Simulation summary

Task: estimate the PBEsol ΔSCF on r2SCAN+rVV10 geometries result for a surface Mo atom (bonded to 10 Mo, and to C of the adsorbate; level with the adsorbate-free surface's top heavy atom; one of 2 alike) beside intact adsorbed PhSH on bare (110)-oriented molybdenum surface (at a coverage of 0.89/nm²) (remark: its lab check passed, but had no case like this; at best metastable, as a reacted form is lower).
Answer: BE(Mo 3d5/2) relative to the Fermi edge with single-line experimental calibration 227.70 eV and Mo 3d5/2 core-level shift with respect to the substrate line -0.20 eV